Simulation summary

According to DFT-r2SCAN, CuHgCdInTe4 (I-4) (temperature: 300) has a phonon thermal conductivity κph in the direction where it is highest, from the Boltzmann equation with r2SCAN at 300 K of 1.99 W/m·K, a mean κ_lat at 300 K with no phonon–isotope scattering (r2SCAN phonon BTE) of 1.87 W/m·K, a proportion of heat-carrying phonon scattering due to four-phonon interactions in an r2SCAN BTE calculation at 300 K of 21.4 %, a Λ at κ_cum/κL = 0.5 (r2SCAN phonon BTE, 300 K) of 78.6 nm, a lattice thermal conductivity along the a axis at 300 K from the Boltzmann transport equation with r2SCAN of 1.99 W/m·K and a phonon thermal conductivity along b at 300 K from r²SCAN Boltzmann transport calculations of 1.99 W/m·K.
According to r2SCAN+U, FeGaRh2O6 (Pc) has an E_form of -1.45 eV atom⁻¹.
At the DFT-r2SCAN level, NaLa3In2Se8 (Cmc21) shows a theoretical band-gap energy of 1.39 eV.
According to DFT-HSE06, hexagonal LaSbSiO6 (P6_322) has an E_form of -2.56 eV atom⁻¹.
At the DFT-HSE06 level, rhombohedral Ca6FeN5 (R3c) shows a theoretical band-gap energy of 0.00 eV.
According to DFT-r2SCAN, the (20-1) surface plane of monoclinic CsKLiBiO3 (P2_1/m) has a surface energy of 0.23 J m⁻².
According to r2SCAN+rVV10, rhombohedral Al2VS4 (R-3m) has a Young modulus of 59 GPa.
At the DFT-r2SCAN level, tetragonal Ni2Be2Si (P-4c2) shows a density of 5.18 g/cm³, an energy of cohesion of 4.46 eV atom⁻¹ and a N(EF) of 0.177 per eV per atom.
At the r2SCAN+U+rVV10 level, monoclinic V2OF9 (Cm) shows a theoretical smallest direct gap of 1.00 eV.
According to DFT-HSE06, monoclinic Cu2SiTe3 (Cc) has a theoretical smallest direct gap of 1.00 eV.
At the DFT-r2SCAN level, orthorhombic AlBS3 (Cmc2_1) shows a theoretical band-gap energy of 1.55 eV.
At the DFT-r2SCAN level, trigonal MgHf2RhPd2Sb3 (P3m1) shows an incompressibility of 121 GPa.
According to DFT-r2SCAN, BaPbLuTaO6 (R3) has an incompressibility of 112 GPa.
At the r2SCAN+rVV10 level, cubic Sr3MgO (Pm-3m) (remark: the magnetic order is undecided) shows a magnetic moment of 0.07 Bohr magnetons per atom.
At the AMSET without the carriers' screening of phonons (r2SCAN's bands fitted to HSE06's, with spin-orbit coupling) level, rhombohedral Bi2MgTe4 (R-3m) shows a relative contribution of polar optical phonons to hole scattering in the pure crystal at 600 K of 92 %, a thermoelectric power factor (PF) anisotropy ratio, best/worst axis, with hole doping optimized for the best axis (AMSET, T = 600 K) of 4.2, a p-type PF_max (AMSET, best axis, 600 K) of 12.8 μW/(cm K²), an AMSET-predicted p-type electrical conductivity at a carrier density of 10¹⁹ cm⁻³ and T = 600 K of 46 S/cm and an AMSET carrier mobility at a p-type doping level of 10¹⁹ cm⁻³ and T = 600 K of 26 cm²/(V s).
According to r2SCAN with spin-orbit coupling, rhombohedral BiAsSe2S (R3m) has a valence-band-edge spin splitting calculated with r²SCAN of 150 meV, a r²SCAN linear spin-splitting constant α_VBM of 1.96 eV Å, a Rashba contribution to the spin texture at the valence band edge (r2SCAN) of 100 %, a fraction of the valence-band-edge spin texture along a single axis (r2SCAN) of 50 % and a r2SCAN overall share of valence-band-edge spins along a single axis of 50 %.